Compound; Symmetry; Method; Electrons per atom (filled shells, Ag 4d); Band centre from the valence band top (filled shells, Ag 4d) [eV]; Electrons per atom (filled shells, La 5d); Electrons per atom (filled shells, La 4f); Band centre from the valence band top (filled shells, La 4f) [eV]; Electrons per atom (filled shells, Si 3p)
Ag1 La3 S7 Si1; P6_3, hexagonal; DFT-r2SCAN; 9.8; -3.58; 1.7; 0.2; -1.32; 2.2